Computed values

crystal; symmetry; system; functional; remark; me* [m₀]
C10H10Fe; P21/c; -; rVV10; doubtful; 3.70
Li2SnF6; R3; on the lattice of Li2PbF6; TASK; -; 1.35
hexagonal K2AgCuTe2; P-6m2; -; AM05; -; 0.10
orthorhombic Al2PoTe2; Imm2; -; rMGGAC; -; 0.39
C10H10O2S2; C2/c; +1.5% biaxial strain in the (010) plane; r2SCAN+D3(BJ); -; 2.40
triclinic C20Br14N4; P-1; at a pressure of 3 GPa; r2SCAN; -; 1.60
monoclinic SrTiAs2O8; C2/c; with the lattice vectors of SrTiP2O8; r2SCAN; -; 1.70
trigonal NaLiZnO2; P3m1; -3.6% [0001] uniaxial strain; TASK; -; 0.38
K3Rb2AuO2Te; P-4m2; -; TM; -; 0.97
MgCdZn2Se2S2; Cm; -; HSE06; -; 0.17
triclinic Cs2CdPbO4; P-1; -; r2SCAN; -; 0.37
C6H22Br4N2Sn; P-1; -; rVV10; -; 0.97
triclinic Sc2Si4O11; P-1; +1.6% [100] uniaxial strain; r2SCAN+D3(BJ); doubtful; 1.64
orthorhombic CsMg3ZnPAs2; Pmm2; -; HSE06; -; 0.30
tetragonal MgBeSi2As4; I-4; (001) plane strained biaxially by -1%; mBEEF; doubtful; 0.37
BaZrPbO5; C2/c; -; r2SCAN; -; 0.40
rhombohedral BaLaNO; R3m; (0001) plane strained biaxially by -2.4%; PBEsol; -; 0.69
rhombohedral InSc2Al4N7; R3m; (0001) plane strained biaxially by -1%; r2SCAN; -; 0.45
monoclinic Ag3HfCl7; Cm; -; PBEsol; doubtful; 0.60
monoclinic MgSiS3; C2/c; -; r2SCAN; -; 0.43
trigonal lithium hexafluoroplumbate (Li2PbF6); P321; -; PBEsol; -; 0.93
orthorhombic ThSeF2; Pmmn; -; PBEsol; doubtful; 2.17
AgAlP2SeS5; P1; -; r2SCAN; -; 0.39
tetragonal Cs2InCl5; P4/mmm; -; vdW-DF2; -; 0.58
rhombohedral Zr2PtNiSi2; R3m; -; WC; -; 1.43
Sr2ZrSnO6; Fm-3m; -; PBEsol; -; 0.37
rhombohedral COSe; R3m; at a pressure of 4 GPa; HSE06+D3; -; 1.09
trigonal Pd3Ta2S8; P-3m1; -; TASK; -; 1.14
monoclinic C8H7AsO2; P2_1; -; LDA; -; 2.81
NaLa2TlSe3S; C2/m; C2/m order with 50% unlike pairs; r2SCAN; -; 0.80
CaAg2S2; P-3m1; -; PBEsol; -; 0.15
triclinic C7H9NO2Se; P1; with the lattice vectors of C7H9NO2S; r2SCAN+D3(BJ); doubtful; 2.51